Calculated properties

Calculations on Cu2OCl2 (#70) with r²SCAN yield a conduction-band effective mass of 12.00 m_e. With r2SCAN+U, we obtain for Ba3Mn2V4O14F2 (#12) a single-crystal elastic constant C11 of 71.0 GPa, a single-crystal elastic constant C12 of 45.0 GPa, a single-crystal elastic constant C13 of 37.7 GPa, a single-crystal elastic constant C22 of 141 GPa, a single-crystal elastic constant C23 of 31.9 GPa and a single-crystal elastic constant C33 of 103 GPa. Calculations on PdTe2Se4 (Cmmm) with HSE yield a calculated band gap including spin-orbit coupling of 0.00 eV. Calculations on Ba2CaPt7B2 (#166) with r²SCAN yield a spectral width of the hyperbolic regime of 0.00 eV and a mean imaginary dielectric constant ε₂ due to interband transitions at wavelengths of 800 to 2500 nm of 39. With r2SCAN+rVV10, we obtain for Na3Sr2PaTe6 (#12) a cell volume per atom of 33.6 Å^3/atom. Calculations on ScRhSi (#189) with r²SCAN yield a bulk modulus of 163 GPa. Calculations on CsTcO4 (Pnma) with r²SCAN yield an abs(CQ) for Tc of 0.618 MHz and a highest nuclear quadrupole resonance frequency of technetium of 0.102 MHz. Calculations on SrInSe2 (P1) with r2SCAN+rVV10 yield a calculated minimum vertical gap between the valence and conduction bands of 1.41 eV. Calculations on Rb2Li2CeTe4 (#12) with HSE yield a calculated minimum vertical gap between the valence and conduction bands of 1.52 eV, a calculated band gap including spin-orbit coupling of 1.04 eV and a calculated lowest direct bandgap including spin-orbit interaction of 1.30 eV. Calculations on GdTbAg2S4 (#35) with r²SCAN yield an E_form of -1.55 eV atom⁻¹. With r²SCAN, we obtain for MgNiRuP2 (#119) a P–P nearest-neighbor distance of 2.18 Å, a nearest-neighbour Ni–P distance of 2.29 Å, a nearest-neighbour Ru–P distance of 2.29 Å and a nearest-neighbour Mg–P distance of 2.96 Å. Calculations on Y3Co2Zn4 (#12) with r²SCAN yield a nearest-neighbour Co–Zn distance of 2.45 Å, a Zn–Zn nearest-neighbor distance of 2.48 Å and a nearest-neighbour Y–Co distance of 3.00 Å. Calculations on ScRu2Si (P4/mmm) with r²SCAN yield an intensity reflection coefficient at 450 nm of 43 %, an intensity reflection coefficient at 550 nm of 42 %, an intensity reflection coefficient at 633 nm of 40 % and an intensity reflection coefficient at 650 nm of 40 %. Calculations on Sr2CdIrO6 (#14) with r²SCAN yield a hull distance of 0.0 meV/atom, a cohesive energy per atom of 4.82 eV atom⁻¹, a mass per unit volume of 7.05 g/cm3 and a ΔEf with SOC of -1.941 eV atom⁻¹. With r²SCAN, we obtain for Ba3Pt2Ag2Zn4 (#164) a Bader volume averaged over Ba sites of 27.7 Å3, a Bader volume averaged over Pt sites of 32.6 Å3, a Bader volume averaged over Ag sites of 28.7 Å3 and a Bader volume averaged over Zn sites of 20.4 Å3. With r²SCAN, we obtain for BaCaGa2 (Cmcm) a CIELAB lightness of 77, a color coordinate a* of -2, a CIELAB b* of 5 and a chroma in the CIE L*a*b* colour space of 5. With r²SCAN, we obtain for La8CuSi2 (#12) a spectral width of the hyperbolic regime of 0.00 eV and a mean imaginary dielectric constant ε₂ due to interband transitions at wavelengths of 800 to 2500 nm of 50. With r²SCAN, we obtain for Ca4Rh4Si3 (#15) a cell volume per atom of 19.1 Å^3/atom. Calculations on V2Fe3Rh3 (#47) with r²SCAN yield an interband ε2 at 0.5 eV of 55, an interband ε2 at 0.75 eV of 38, an interband ε2 at 1 eV of 30, an interband ε2 at 1.25 eV of 31, an interband ε2 at 1.5 eV of 37 and an interband ε2 at 2 eV of 44. Calculations on beta-ReCl4 (P2/c) with r2SCAN+rVV10 yield a bulk-to-shear modulus ratio of 1.43, a P-wave velocity VP of 2.71 km s⁻¹, a S-wave velocity VS of 1.63 km s⁻¹, an average sound velocity of 1.80 km s⁻¹, a Debye characteristic temperature of 187 K and a lower limit of lattice thermal conductivity of 0.40 W/m·K. With r²SCAN, we obtain for ordered Ta0.5Nb0.5W3 (#123) a modulus of rigidity (G) of 127 GPa, a modulus of elasticity of 332 GPa, a Poisson's ratio (μ) of 0.31, a mass per unit volume of 17.5 g/cm3, a bulk modulus of elasticity of 287 GPa and an A^U of 0.11. Calculations on Sr5Ga5Bi (#187) with r²SCAN yield a negative of the ratio of the real to the imaginary part of the permittivity at 633 nm of 0.08, an αs (opaque sample) of 46 %, a visible transmittance T_vis at a film thickness of 10 nm of 25 %, a spectral width of the hyperbolic regime of 0.00 eV and a mean imaginary dielectric constant ε₂ due to interband transitions at wavelengths of 800 to 2500 nm of 25. With r²SCAN, we obtain for TmRh3B2 (#191) an average Tm Bader charge of 1.69 e, an average Rh Bader charge of -0.51 e and an average B Bader charge of -0.08 e. With r²SCAN, we obtain for LaMg3Cu (#11) a nearest-neighbour Mg–Cu distance of 2.71 Å and a nearest-neighbour La–Cu distance of 3.04 Å. Calculations on BaMg4Sn3 (P4/mmm) with r²SCAN yield an interband ε2 at 0.5 eV of 3.7, an interband ε2 at 0.75 eV of 2.0, an interband ε2 at 1 eV of 3.8, an interband ε2 at 1.25 eV of 9.5, an interband ε2 at 1.5 eV of 13 and an interband ε2 at 2 eV of 21. Calculations on Rb2PbNp2Se6 (#12) with r2SCAN+rVV10 yield a nearest-neighbour Np–Se distance of 2.84 Å, a nearest-neighbour Pb–Se distance of 3.07 Å and a nearest-neighbour Rb–Se distance of 3.42 Å. With r²SCAN, we obtain for ScPd2Zn10 (#69) a spectral width of the hyperbolic regime of 0.00 eV and a mean imaginary dielectric constant ε₂ due to interband transitions at wavelengths of 800 to 2500 nm of 53. Calculations on C16H20CoO10 (#2) with r2SCAN+rVV10 yield a nearest-neighbour H–O distance of 0.98 Å, a nearest-neighbour H–C distance of 1.08 Å, a nearest-neighbour C–O distance of 1.25 Å, a C–C nearest-neighbor distance of 1.38 Å and a nearest-neighbour Co–O distance of 2.07 Å. With r2SCAN+rVV10, we obtain for FrPbAs (R3m) an electron DOS effective mass of 0.70 m_e, a Nc at 300 K of 1.5e+19 per cm³, an energy distance from the lowest conduction band to the next of 1.24 eV, a mh* of 0.38 m_e, an effective hole mass for density of states calculations of 1.5 m_e and an effective density of states in the valence band at 300 K of 4.4e+19 per cm³. With r²SCAN, we obtain for Y5CSe4 (#139) a ρλ product along the least favorable axis of 79.4 ×10⁻¹⁶ Ω m². Calculations on ordered Mg0.5Zn2.5Pd2 (#123) with r²SCAN yield a nearest-neighbour Pd–Zn distance of 2.60 Å and a nearest-neighbour Mg–Zn distance of 2.79 Å. Calculations on TlSmSe2 (#166) with GW (G₀W₀@r2SCAN) (remark: 4f levels left out) yield a calculated energy band gap of 2.27 eV.